NbVO5 (Pnma, orthorhombic), In_V, sublattice concentration 1/4
functional: DFT (LDA)
largest atomic spin magnetic moment: 0.382 μB

ZnCd3Hg6S4Te6 (Pm, monoclinic)
functional: PET-OMat-S+D3(BJ) (machine-learned potential)
maximum phonon frequency at Γ (simulation cell): 297.3 1/cm
ΔE_mix vs. R3m Cd2Hg3S2Te3 and R3m Zn2Hg3S2Te3: -9.029 meV/atom

ZrPt6Ag (P4/mmm), neutral Pt vacancy (next to 2 Ag, 8 Pt and 2 Zr), 32-atom cell, from the pure elements
functional: BEEF-vdW
formation energy: 1.56 eV

ordered Hf1.5Zr0.5Pd (P4mm, tetragonal), (110) face, 4.6 Å thin film
functional: SCAN+rVV10
density of electronic states g(E) within roughly 0.2 eV on either side of the Fermi level: 1.040 states/eV per atom

ZrIr2Zn (Fm-3m, cubic), (110) face, 4.4 Å thin film
functional: DFT-HSE06
density of electronic states g(E) within roughly 0.2 eV on either side of the Fermi level: 0.454 states/eV per atom

AgSn2Bi (P21/m, monoclinic)
functional: v2-sregTM
density of electronic states g(E) within roughly 0.4 eV on either side of the Fermi level: 0.451 states/eV per atom

BaMgS2 (Pnma), (100) surface, 10.7 Å film
functional: DFT-PBEsol
valence band maximum below the vacuum level: 5.15 eV

stannite Cu2HgSiTe4 (I-42m), Sb substituting for Te, 1 in 16
functional: DFT-PBEsol
calculated energy gap between occupied and unoccupied states: 0.000 eV

Li2MgIn (Fm-3m), (110) surface, 9.4 Å film
functional: r²SCAN+SOC
density of electronic states g(E) within roughly 0.2 eV on either side of the Fermi level: 0.425 states/eV per atom

LiSr2RuO6 (Fm-3m, cubic), Li_Ru^×, 40-atom supercell, elemental reference states
functional: PET-OMat-S (machine-learned potential)
formation energy: 6.32 eV

La2IrNi4Sb3 (P-4m2, tetragonal), V_Ni^× (site 1 of 3), cell size N_atoms = 30
functional: DFT-HSE06
density of electronic states g(E) within roughly 0.4 eV on either side of the Fermi level: 0.622 states/eV per atom

Mg6Zn2Se5STe2 (Fmm2, orthorhombic)
functional: DFT-PBEsol
V/N: 26.2 Å³/atom

BaCaAu2As2 (P-3m1, trigonal), (11-20) face, 8.9 Å thin film
functional: DFT-PBEsol
calculated band gap E_g: 0.00 eV

SrCa3Ge2 (Pmc21), (110) surface, 8.5 Å film
functional: DFT-PBEsol
specific surface energy: 0.79 J/m^2

D03 Fe3Al, Cd_Fe (next to 8 Fe), sublattice concentration 1/24
functional: SOGGA11
remark: doubtful: it includes the strain energy of another functional's geometry
energy of substitution: 1.88 eV

Nb2RuB2 (P4/mnc, tetragonal), Ga_B, sublattice concentration 1/16
functional: DFT-PBEsol
density of electronic states g(E) within roughly 0.4 eV on either side of the Fermi level: 0.562 states/eV per atom

HfCu2 (P6/mmm, hexagonal), (10-11) face, 20.1 Å thin film
functional: HSEsol
remark: doubtful: it includes the strain energy of another functional's geometry
specific surface energy: 1.88 J/m^2

ordered GaP0.875As0.125 (Fmm2, orthorhombic), Sb_P (site 3 of 3), sublattice concentration 1/14
functional: TPSSh
calculated largest energy gap near the Fermi level: 1.703 eV
calculated energy gap between occupied and unoccupied states: 1.703 eV

GeHfO3 (R3m, rhombohedral)
functional: DFT-PBEsol
Θ_D (elastic): 353.6 K

ZrTiGeSi3 (C2221), neutral Zr-on-Si antisite (14-fold site), 36-atom cell
functional: HSEsol
density of electronic states g(E) within roughly 0.4 eV on either side of the Fermi level: 0.325 states/eV per atom

stannite Cu2HgSnTe4, Rh_Sn, sublattice concentration 1/4
functional: WC
remark: doubtful: it includes the strain energy of another functional's geometry
energy of substitution: 1.23 eV

SrYAuSe3 (P21/m, monoclinic), (010) face, 8.2 Å thin film
functional: DFT-PBEsol
valence band maximum below the vacuum level: 5.58 eV

AgSb2Te4 (R-3m, rhombohedral)
functional: HSE06+D3(BJ)
remark: doubtful: it includes the strain energy of another functional's geometry
formation enthalpy: -0.09 eV atom⁻¹

Ti4SiN3 (P63/mmc)
functional: SOGGA
elastic tensor component C33: 420.7 GPa
elastic tensor component C44: 186.8 GPa
ν_H: 0.235